DFT results

Within BEEF-vdW, hexagonal Au2Ta (space group #191) is found to have an electronic DOS in a window of about ±0.4 eV centered on the Fermi energy of 0.390 states/eV per atom and a highest phonon frequency at q = 0 for the cell used in the calculation of 166.9 cm⁻¹.

Within HSE06, SrTaP2O8 (space group C2/m) (-1% biaxial strain in the (001) plane) is found to have an electronic DOS in a window of about ±0.4 eV centered on the Fermi energy of 0.169 states/eV per atom, an energy difference ΔE with respect to the unstrained lattice of 0.879 meV/atom and a mean in-plane stress σ_∥ (positive = tensile) of -1.061 GPa.

Within HSE06, RuAl5 (space group I4/mcm) is found to have an electronic DOS in a window of about ±0.4 eV centered on the Fermi energy of 0.362 states/eV per atom.

Within r2SCAN, Al2NP (space group Pmm2) is found to have an electronic DOS in a window of about ±0.4 eV centered on the Fermi energy of 0.034 states/eV per atom.

Within rVV10, 3R-NbS2 is found to have an electronic DOS in a window of about ±0.4 eV centered on the Fermi energy of 0.738 states/eV per atom and a highest phonon frequency at q = 0 for the cell used in the calculation of 370.7 cm⁻¹.

Within PBEsol, tetragonal In2AuAg3Y6 (space group #107) is found to have an electronic DOS in a window of about ±0.4 eV centered on the Fermi energy of 0.792 states/eV per atom, an isotropic shear modulus μ (Hill approximation) of 31.39 GPa, a polycrystalline Young's modulus (Hill) of 82.63 GPa, a highest phonon frequency at q = 0 for the cell used in the calculation of 175.9 cm⁻¹, an alloy formation enthalpy from the P4/mmm parent compounds Y3Ag2In and Y3Au2In of -2.434 meV/atom and a ν_VRH of 0.316.

Within r²SCAN+SOC, tetragonal AlRhIrSc (space group #119) is found to have an electronic DOS in a window of about ±0.4 eV centered on the Fermi energy of 0.196 states/eV per atom.

B2 RuSc was studied in PBEsol+SOC, where its electronic DOS in a window of about ±0.4 eV centered on the Fermi energy equals 0.918 states/eV per atom.

Within r²SCAN+SOC, orthorhombic Bi3Sc4Te (space group #65) is found to have an electronic DOS in a window of about ±0.4 eV centered on the Fermi energy of 0.414 states/eV per atom.

HfTaSeTe3 (space group P1) was studied in LAK, where its electronic DOS in a window of about ±0.4 eV centered on the Fermi energy equals 0.455 states/eV per atom.

hexagonal AlMo2VC2 (space group #194) (fixed TiMo2AlC2 cell) was studied in r2SCAN, where its electronic DOS in a window of about ±0.4 eV centered on the Fermi energy equals 0.623 states/eV per atom.

orthorhombic NiMnBaSbAs (space group #20) was studied in LDA, where its electronic DOS in a window of about ±0.4 eV centered on the Fermi energy equals 0.716 states/eV per atom, its spin polarization around the Fermi energy equals 3.96 % and its largest local spin magnetic moment μ_spin equals 2.929 μB.

tetragonal W3Ta2HfC6 (space group #99) (fixed HfTa2Nb3C6 cell) was studied in HSE03+SOC, where its electronic DOS in a window of about ±0.4 eV centered on the Fermi energy equals 0.365 states/eV per atom.

Within r2SCAN, orthorhombic GaZn2Rh6Hf3 (space group #71) is found to have an electronic DOS in a window of about ±0.4 eV centered on the Fermi energy of 0.434 states/eV per atom, a highest phonon frequency at q = 0 for the cell used in the calculation of 203.8 cm⁻¹ and an alloy formation enthalpy from the Fm-3m parent compounds HfRh2Zn and HfRh2Ga of -3.959 meV/atom.

Within SCAN+rVV10, monoclinic PbSn2GeSe8 (space group #10) is found to have an electronic DOS in a window of about ±0.4 eV centered on the Fermi energy of 0.500 states/eV per atom.

Within PBEsol, Ti2Co2NiAl (space group P2/m) is found to have an electronic DOS in a window of about ±0.4 eV centered on the Fermi energy of 0.888 states/eV per atom.